Calculated properties

B27 titanium monosilicide(100), 12.9 Å thin film by PET-OMAD-S (machine-learned potential) -> E_surf 2.49 J/m²
ZrWC2 in P-6m2, (11-20) surface, 9.1 Å film by DFT-PBEsol -> E_surf 2.73 J/m²
Ta3B2(100) in P4/mbm, 6.2 Å thin film by DFT-r2SCAN (remark: doubtful: it includes the strain energy of another functional's geometry) -> E_surf 3.47 J/m²
WCo(11-20) in P-6m2, 6.7 Å thin film by DFT-PBE (remark: doubtful) -> E_surf 2.77 J/m²
Cr3Fe4(100) in C2/m, 4.1 Å thin film by DFT-PBEsol (remark: doubtful) -> E_surf 3.68 J/m²
CoNiSi4(11-20) in R-3m, 9.4 Å thin film by SevenNet-0 (machine-learned potential) -> E_surf 0.99 J/m²
α-quartz germanium(IV) oxide(0001) in P3_121, 9.6 Å thin film by DFT (LDA) (remark: doubtful: it includes the strain energy of another functional's geometry) -> E_surf 0.49 J/m²
alpha2-Ti3Ga(0001), 6.9 Å thin film by PET-OMAD-S (machine-learned potential) -> E_surf 1.92 J/m²
ordered GaAs0.2Sb0.8(100) in I-4m2, 8.7 Å thin film by PET-MAD-S 1.6 (machine-learned potential) -> E_surf 0.57 J/m²
FeAs4(001) in C2/c, 20.7 Å thin film by LDA+U (remark: doubtful: it includes the strain energy of another functional's geometry) -> E_surf 1.01 J/m²
magnesium metasilicate ilmenite(11-20), 7.1 Å thin film by DFT-PBEsol (remark: doubtful: it includes the strain energy of another functional's geometry) -> E_surf 1.52 J/m²
Mo2Co(101) in I4/mcm, 7.4 Å thin film by EAM (force field) -> E_surf 2.26 J/m²
Cd2ZnSeTe2(010) in Imm2, 6.5 Å thin film by SevenNet-0 (machine-learned potential) -> E_surf 0.23 J/m²
C54 TiSi2 in Fddd, (001) surface, 10.7 Å film by DFT (LDA) -> E_surf 2.31 J/m²
MoPt2-type VPt2(010), 5.7 Å thin film by DFT-PBE (remark: doubtful: it includes the strain energy of another functional's geometry) -> E_surf 2.87 J/m²
Cu3Au-type VPt3(111), 6.8 Å thin film by LDA (VWN) (remark: doubtful: it includes the strain energy of another functional's geometry) -> E_surf 2.27 J/m²
ordered W0.75Mo0.25Si2(010) in Cmmm, 7.9 Å thin film by MACE-MPA-0 (machine-learned potential) -> E_surf 2.30 J/m²
WMoC(010) in P2_12_12, 5.2 Å thin film by vdW-DF-cx (remark: doubtful: it includes the strain energy of another functional's geometry) -> E_surf 3.86 J/m²
MgCdZn2S4(010) in Cm, 9.8 Å thin film by PET-OMat-S (machine-learned potential) -> E_surf 0.37 J/m²
PtPdGeSi(010) in Pmc2_1, 18.5 Å thin film by DFT-r2SCAN (remark: doubtful: it includes the strain energy of another functional's geometry) -> E_surf 1.85 J/m²
rock-salt yttrium monoselenide(001) in Fm-3m, 17.1 Å thin film by optB86b-vdW (remark: doubtful: it includes the strain energy of another functional's geometry) -> E_surf 0.65 J/m²
ThBiSe(001) in P4/nmm, 8.7 Å thin film by MACE-MPA-0 (machine-learned potential) -> E_surf 0.66 J/m²
W4Mo in Fmmm, (010) surface, 6.8 Å film by PET-OMAD-S (machine-learned potential) -> E_surf 3.44 J/m²
TiWAl(001) in Fmm2, 14.0 Å thin film by PET-OMat-S (machine-learned potential) -> E_surf 2.08 J/m²